Computed values

HSE06 hybrid DFT gives a thin film exposing the (010) face of IrAsTe (approximately 12 Å thick) an ionization potential of 5.35 eV.
HSE06 hybrid DFT gives P(Si) (site 4 of 6) in tetragonal Si11C in P-4m2, tetragonal (site fraction 1/44) a substitution energy of 0.05 eV.
HSE06+D3 predicts that AlSeCl in P3m1 has a shear modulus (Hill average) of 10.45 GPa, a Young's modulus (Hill average) of 26.58 GPa, an elastic constant C11 of 75.17 GPa, an elastic constant C12 of 21.29 GPa, an elastic constant C13 of 3.08 GPa and an elastic constant C33 of 17.53 GPa.
r2SCAN meta-GGA gives orthorhombic BaPb4Te4S in Immm, orthorhombic a mean electron mass of 0.19 electron masses.